Calculated properties

- Al(CH3)Cl2 adsorbed on Rh(100): rev-vdW-DF2 (remark: this method missed its lab check; some starts fell apart, so it may be short-lived) adsorption energy E_ads (negative = bound) -2.34 eV, formation energy referenced to solid Al and gas-phase CH4, HCl and H2 -3.87 eV
- SiH3CH3 adsorbed on Ru/Si-terminated CsCl-type RuSi(110) precovered with 7.2 Cl per nm², 0.97 nm² cell: optB88-vdW//rev-vdW-DF2 (remark: the same calculation in rev-vdW-DF2 missed its lab check on clean surfaces; the layer rearranges into a higher form than its reference, and a lower one may exist) adsorption energy E_ads (negative = bound) -0.89 eV
- AlEt3 adsorbed on GaN(0001), with NH2 on three in four of the top Ga atoms and NH3 on the rest, coverage 0.95 per nm², intact: RPBE-D3//r²SCAN+rVV10 (remark: not checked against measurements; the slab has an unscreened polarization field; counts from the monomer, though the vapour can be largely dimers) adsorption energy (negative if bound) -1.07 eV
- atomic I adsorbed on Si-terminated CoSi2(111) precovered with 2.7 Me-amd per nm², 1.49 nm² cell, Me-amd: N,N'-dimethylacetamidinate: r²SCAN+rVV10//rev-vdW-DF2 (remark: the same calculation in rev-vdW-DF2 missed its lab check on clean surfaces; the layer rearranges into a lower form than its reference; the layer has a lower arrangement that the search missed) adsorption energy E_ads (negative = bound) -2.84 eV
- Cp2Mg on the bare (110) face of Ta, undissociated, 0.81 molecules/nm²: rev-vdW-DF2 (remark: the same calculation in r2SCAN+rVV10 missed its lab check; partly dissociated, with a bond stretched by over 18%; at best metastable, as a reacted form is lower in r2SCAN+rVV10) adsorption energy (negative if bound) -3.46 eV
- SiMe3(NMe2) adsorbed on fluorinated rutile GeO2(110), with 5.6 terminal F and 5.6 bridging F per nm², undissociated, 0.93 molecules/nm²: r²SCAN+rVV10 (remark: not checked against measurements; the gap nearly closes, so it's sensitive to the cell and method; depends on the slab's thickness) adsorption energy (negative if bound) -0.82 eV
- aniline adsorbed on bare Ru(10-10), coverage 1.09 per nm², intact: vdW-DF2 (remark: the same calculation in r2SCAN+rVV10 missed its lab check) adsorption energy (negative if bound) -1.33 eV
- W(NtBu)2(NMe2)2 adsorbed on fluorinated bixbyite Y2O3(111), with 3.1 bridging F per nm², undissociated, 0.52 molecules/nm²: r²SCAN+rVV10 in VASP (remark: not checked against measurements) adsorption energy (negative if bound) -2.31 eV